Computed values

In₆TeS₃Se₂ (P3m1, #156), As on the S site (site 2 of 3), 1 out of 9 by rVV10 => substitution energy E_sub 1.48 eV
KTaO3 (Pm-3m), Pt substituting for Ta, 1 in 7 by DFT-HSE06 (remark: doubtful: it includes the strain energy of another functional's geometry) => substitution energy E_sub 10.94 eV
Sc₃Pt₂Al (C2/m, #12) by SG4 => DOS near E_F (about ±0.4 eV) 0.636 states/eV per atom
Sr₂Pd₄CuGe₃ (P-4m2, #115) by DFT-r2SCAN => unit cell dimension a 4.383 Å, cell length c 10.10 Å
SnBGe₁₀ (P1, #1), two solute atoms near each other by DFT (LDA) (remark: doubtful: it includes the strain energy of another functional's geometry) => pair binding energy (negative = bound) 0.200 eV
W2N3 (P63/mmc) by HSE03 => DOS near E_F (about ±0.4 eV) 0.291 states/eV per atom
SrRu2Ge2 (I4/mmm) by PBEsol+DMFT => max. long-lived d moment (PM state) 0.083 μB, max. d-shell μ_inst 1.438 μB, mass enhancement factor 1.119
Mg₈Ga (I4/mmm, #139) by MACE-MPA-0 (machine-learned potential) => elastic constant C44 21.52 GPa, polycrystalline Poisson's ratio ν (Hill average) 0.319, polycrystalline longitudinal elastic wave velocity v_l 5.060 km s⁻¹, polycrystalline shear wave velocity 2.609 km s⁻¹, Debye temperature from elastic wave velocities 310.5 K
(11-20) ZrHgS₂ surface (R-3m, #166), film thickness 7.2 Å by DFT-r2SCAN => surface energy γ 0.57 J/m^2
(11-20) Au₃Ag₂In surface (P-6m2, #187), film thickness 8.9 Å by DFT-HSE06 => computed energy gap 0.00 eV
LiCrSe₂ (R-3m, #166) by SevenNet-l3i5 (machine-learned potential) => lowest optical phonon frequency at Γ (imaginary shown as negative) 116.6 cm-1
CoCu3Ni (Cm) by HSE12s (remark: doubtful: it relaxed to a cell whose proportions differ from the given one's by over 8%) => computed energy gap 0.00 eV
BaCo₃NiO₈ (R-3m, #166), Rh on the Ni site, 1 out of 4 by vdW-DF-C09 => total magnetic moment per cell 4.988 μB, largest on-site spin moment 0.361 μB
ordered Al₀.₅In₁.₅Ge₂O₇ (R-3m, #166) by TM => directionally averaged hole effective mass (harmonic mean) 2.124 m_0
(11-20) BaAuSn surface (P-6m2, #187), film thickness 4.9 Å by WC (remark: doubtful: it includes the strain energy of another functional's geometry) => surface energy γ 0.81 J/m^2
Ga2Ti2O7 (P21/c), (010) surface, 9.8 Å film by DFT-PBEsol => ionization potential (IP) 7.21 eV